Calculated properties

B2GP-PLYP-D3(BJ)//ωB97X-D3(BJ) gives the gas-phase dissociative electron attachment e⁻ + Mg(OH)(OMe) → Mg(OH) + OCH3⁻ (remark: not checked against measurements) a minimum energy thermochemically required for the reaction at 0 K of 2.55 eV.
ωB97M-V//ωB97X-D3(BJ) predicts that the gas-phase dissociation ZrCpH3⁻ → ZrH3 + Cp⁻ (remark: not checked against measurements) has a 0 K dissociation energy of 3.57 eV.
RPBE gives the fcc Cu(111) / hcp Ru(0001) junction (listed from the bottom up, coherent, strained by up to 3.5%, close-packed rows parallel) (remark: the same calculation in r2SCAN missed its lab check; an idealized interface) a Cu/Ru work of adhesion, Cu lower and Ru upper of 2.91 J/m2.
B2GP-PLYP-D3(BJ)//ωB97X-D3(BJ) gives the gas-phase dissociative ionization e⁻ + Si(CH2Ph)Cl3 → SiCl3⁺ + CH2Ph + 2 e⁻ (remark: not checked against measurements; spin-contaminated) a minimum energy thermochemically required for the reaction at 0 K of 11.42 eV.
dielectric-dependent range-separated hybrid r²SCAN gives an adatom of C on free-standing monolayer 2H-MoTe2 a lowest-energy charge state for a mid-gap Fermi level of 0.00 e, a most positive stable charge state of 2 e and a lowest accessible stable charge state q of 0.00 e.
r²SCAN+rVV10 gives vacancy-compensated Si-doped AlN in the layered hexagonal phase, kept flat, with 18.8% Si and 6.25% vacancies per cation site (zero stress, one Al$_{36}$Si$_9$N$_{48}$ special quasirandom structure (SQS)) (remark: not checked against measurements) a relative energy with respect to the wurtzite phase of 230.8 meV per formula unit.
hybrid DFT (HSE06) predicts that N on Sb's site in zinc-blende GaSb (F-43m) (with the pure elements as reservoirs) (remark: an unsure finite-size correction; a lower state may be missing; not checked against measurements) has a midgap formation energy of 2.05 eV, a defect charge state q (E$_F$ at midgap) of 0.00 e and a defect formation energy ΔH$_D$,q (q = 0, E$_F$ = E$_V$) of 2.05 eV.
harmonic transition-state theory on optB88-vdW//rev-vdW-DF2 predicts that the surface reaction CH$_3$N(CH)CH$_2$_ads → CH$_3$NCH$_2$_ads + CH_ads on RuAl(100), Al termination (remark: the same calculation in rev-vdW-DF2 missed its lab check on barriers) has a log10 k$_{fwd}$ (s⁻¹) at 200 °C of 4.5, a log10 k$_{fwd}$ (s⁻¹) at 300 °C of 6.2, a log10 k$_{fwd}$ (s⁻¹) at 400 °C of 7.3 and a base-10 logarithm of the per-site reverse rate constant in s⁻¹ at 300 °C and unit coverages of 6.8.